DFT results

We ran PBE on a two-dimensional crystal of Sc2Te3 (+2% uniaxial strain along the shortest lattice vector) and found that its average distance from each atom to its closest neighbor is 2.886 Å, its thickness d from the bottommost to the topmost atom is 6.854 Å, its minimum first-shell distance around Te is 2.845 Å, its distance from Te to its farthest first-shell neighbor is 3.088 Å and its in-plane transverse strain is -0.455 %.